1. Heusler LuPd<sub>2</sub>Sn, [001], [110] shear strain component = +1.5%: HSE (remark: without LO-TO splitting) top zone-centre optical mode 140 1/cm
2. AlCW<sub>2</sub> in P6<sub>3</sub>/mmc, biaxial ε<sub>∥</sub> = -0.75%, (10-10) plane: PET-MAD-S 1.6 (machine-learned potential) (remark: without LO-TO splitting) top zone-centre optical mode 616 1/cm
3. Zr2Pt2GaSb in I-42d: AM05 (remark: doubtful: it includes the strain energy of another functional's geometry) formation energy -0.96 eV/atom
4. NbVMo2 in Fm-3m: DFT-LDA lowest zone-centre optic mode frequency (negative when imaginary) 209.6 1/cm